{"formula": "Nb2CAs MAX phase", "case": "neutral As interstitial, 32-atom cell", "xc": "LAK", "density of states within about 0.4 eV of the Fermi energy [states/eV per atom]": 0.371}
{"formula": "PtCoO2", "sg": "R-3m", "case": "N substituting for O, 25% N", "xc": "DFT (PBEsol)", "remark": "doubtful", "density of states within about 0.4 eV of the Fermi energy [states/eV per atom]": 0.575, "spin polarization P close to the Fermi level [%]": -29.42}
{"formula": "Pt2Rh", "sg": "P-3m1, No. 164", "case": "neutral vacant Rh site, under +1.5% of biaxial strain in the (0001) plane ({111} on the underlying cubic axes), 27-atom cell", "xc": "WC", "density of states within about 0.4 eV of the Fermi energy [states/eV per atom]": 1.646}
{"formula": "FeCoPd", "sg": "Imm2", "case": "neutral Pd-on-Co antisite, 27-atom cell", "xc": "r2SCAN meta-GGA", "density of states within about 0.4 eV of the Fermi energy [states/eV per atom]": 0.735, "spin polarization P close to the Fermi level [%]": -67.65, "total spin magnetic moment of the cell [μ_B]": 44.35, "maximum local spin moment [μ_B]": 3.058}
{"formula": "cuprostibite (dicopper antimonide)", "case": "substitutional Ag on the Cu site (12-fold site), under -1.5% of biaxial strain in the (001) plane, 1 in 16", "xc": "vdW-DF-cx", "density of states within about 0.4 eV of the Fermi energy [states/eV per atom]": 0.297}
{"formula": "Pd2AgSn2", "sg": "P3m1", "xc": "rev-vdW-DF2", "density of states within about 0.4 eV of the Fermi energy [states/eV per atom]": 0.314}
{"formula": "Ni3Cu2La", "sg": "P6/mmm, No. 191", "xc": "SCAN", "density of states within about 0.4 eV of the Fermi energy [states/eV per atom]": 0.616}
{"formula": "Nb3W2C2N3", "sg": "P3m1", "case": "B substituting for C (site 1 of 2), 25% B", "xc": "revPBE", "density of states within about 0.4 eV of the Fermi energy [states/eV per atom]": 0.254}
{"formula": "alpha-tin monoxide", "sg": "P4/nmm, No. 129", "case": "substitutional F on the O site, 1 in 16", "xc": "r2SCAN meta-GGA", "density of states within about 0.4 eV of the Fermi energy [states/eV per atom]": 0.075}
{"formula": "GePb2", "sg": "I-4m2, No. 119", "xc": "DFT (PBE)", "density of states within about 0.4 eV of the Fermi energy [states/eV per atom]": 0.286}
{"formula": "Ag5CuSn2", "sg": "Pm", "xc": "r2SCAN meta-GGA", "density of states within about 0.4 eV of the Fermi energy [states/eV per atom]": 0.255}
{"formula": "Ni7ZrHf3Ge6", "sg": "R-3m, No. 166", "xc": "r2SCAN meta-GGA", "density of states within about 0.4 eV of the Fermi energy [states/eV per atom]": 0.723}
{"formula": "AlRhTh", "sg": "P31m, No. 157", "case": "neutral vacant Th site, 27-atom cell", "xc": "r2SCAN meta-GGA", "density of states within about 0.4 eV of the Fermi energy [states/eV per atom]": 0.675}
{"formula": "ordered Hf0.5Zr0.25Ti0.25N", "sg": "P2/m, No. 10", "case": "neutral vacant Hf site (site 2 of 2), 32-atom cell", "xc": "PW91", "density of states within about 0.4 eV of the Fermi energy [states/eV per atom]": 0.327}
{"formula": "SnRh2", "sg": "Pnma, No. 62", "xc": "DFT (PBEsol)", "density of states within about 0.4 eV of the Fermi energy [states/eV per atom]": 0.740}
{"formula": "Ge5C", "sg": "P-1", "case": "neutral Ge vacancy (site 2 of 5), 24-atom cell", "xc": "WC", "density of states within about 0.4 eV of the Fermi energy [states/eV per atom]": 0.222}
{"formula": "Ag3As (silver arsenide)", "sg": "P63cm, No. 185", "case": "neutral vacant Ag site (site 3 of 4), 24-atom cell", "xc": "DFT (PBEsol)", "density of states within about 0.4 eV of the Fermi energy [states/eV per atom]": 0.235}
{"formula": "Pt2LaSi2", "sg": "P4/nmm, No. 129", "case": "substitutional Ge on the Si site (4-fold site), 12.5% Ge", "xc": "DFT (PBE)", "density of states within about 0.4 eV of the Fermi energy [states/eV per atom]": 0.518}
{"formula": "A15 trivanadium silicide", "case": "substitutional Zn on the Si site, 12.5% Zn", "xc": "DFT (PBEsol)", "remark": "doubtful", "density of states within about 0.4 eV of the Fermi energy [states/eV per atom]": 1.201}
{"formula": "wilkmanite (trinickel tetraselenide)", "sg": "C2/m, No. 12", "case": "substitutional Cl on the Se site (4-fold site), 1 in 16", "xc": "r2SCAN meta-GGA", "density of states within about 0.4 eV of the Fermi energy [states/eV per atom]": 0.618}
{"formula": "TaNb2VO8", "sg": "Cmm2, No. 35", "case": "neutral vacant Nb site (site 2 of 2), 24-atom cell", "xc": "r2SCAN meta-GGA", "density of states within about 0.4 eV of the Fermi energy [states/eV per atom]": 0.201, "spin polarization P close to the Fermi level [%]": 78.77, "total spin magnetic moment of the cell [μ_B]": 3, "maximum local spin moment [μ_B]": 1.175}
{"formula": "Al2RhIr", "sg": "P4/mmm, No. 123", "case": "neutral vacant Al site, 32-atom cell", "xc": "r2SCAN meta-GGA", "density of states within about 0.4 eV of the Fermi energy [states/eV per atom]": 0.153}
{"formula": "pyrite-type palladium diselenide", "case": "neutral Se antisite on the Pd site, 24-atom cell", "xc": "DFT (PBE)", "density of states within about 0.4 eV of the Fermi energy [states/eV per atom]": 0.543}
{"formula": "ordered W0.5Mo0.5Si2", "sg": "Cmmm, No. 65", "case": "neutral vacant W site, 48-atom cell", "xc": "DFT-LDA", "density of states within about 0.4 eV of the Fermi energy [states/eV per atom]": 0.100}